First-principles data

According to ωB97X-D3(BJ), the gas-phase abstraction WH2Cp2 + OH → WHCp2 + H2O has a Hirshfeld charge on the W in the first product of 0.20 e, a O-H distance (new bond in the second product) of 0.96 Å, a O-H Mayer bond order (new bond in the second product) of 1.00 and a Hirshfeld charge on the O in the second product of -0.33 e.
According to r²SCAN-D4//ωB97X-D3(BJ), the Cl-loss channel forming Ru(OH)⁻ in DEA to gaseous RuCl(OH) (remark: not checked against measurements; a ground state's spin is unsure) has a thermochemical threshold energy at 0 K of 3.33 eV.
According to rev-vdW-DF2 on r²SCAN+rVV10 geometries, single Ga adatom on freestanding single-layer h-BN with an B-centred tetravacancy (central B and its three neighbours removed) (remark: the same calculation in r2SCAN+rVV10 missed its lab check; the top is a crossing of two electronic states) has an energy relative to the free atom (at the transition state for passing through) of 1.53 eV and an energy relative to an adatom on the pristine sheet (at the transition state for passing through) of 1.84 eV.
At the r²SCAN on r²SCAN+rVV10 geometries level, a surface Cu atom (bonded to 9 Cu, and to 2 C of the adsorbate; 0.1 Å above the adsorbate-free surface's top heavy atom) beside the adsorbed product of the step RuCp2 → Ru(C5H5)* + C5H5* on bare Cu(111) slab (adsorbate coverage of 1.14 per nm²) (remark: the product may have lower forms) shows a Bader charge of Cu (ground state) of 0.11 e and a Bader charge of Cu (with the core hole, counting its charge) of 0.61 e.